{"formula": "sphalerite (zinc sulphide)", "case": "La substituting for Zn (La_{Zn})", "xc": "r²SCAN", "N_unpaired (q = +1)": 0.0, "N_unpaired (q = 0)": 1}
{"formula": "Al4Sb3As", "sg": "#215", "case": "Ba substituting for Al (Ba_{Al}), chemically ordered alloy", "xc": "r2SCAN+rVV10", "N_unpaired (q = +1)": 0.0, "N_unpaired (q = 0)": 1, "N_unpaired (q = -1)": 0.0, "on-site magnetic moment of Ba in the 0 charge state, integrated over the PAW sphere [μB]": 0.02}
{"formula": "Al3InAs4", "sg": "#215", "case": "Bi substituting for In (Bi_{In}), chemically ordered alloy", "xc": "r²SCAN", "N_unpaired (q = +2)": 0.0, "N_unpaired (q = +1)": 1, "N_unpaired (q = 0)": 0.0, "on-site magnetic moment of Bi in the +1 charge state, integrated over the PAW sphere [μB]": -0.01}
{"formula": "AlGa7As8", "sg": "#216", "case": "Re substituting for Ga (Re_{Ga}), ordered alloy, Wyckoff position 4a, coordinated by 4 As at an average distance of 2.46 Å", "xc": "r²SCAN", "remark": "the spin is unsure", "N_unpaired (q = +2)": 2, "N_unpaired (q = +1)": 1, "N_unpaired (q = 0)": 0.0, "on-site magnetic moment of Re in the +2 charge state, integrated over the PAW sphere [μB]": 1.36, "on-site magnetic moment of Re in the +1 charge state, integrated over the PAW sphere [μB]": 0.72}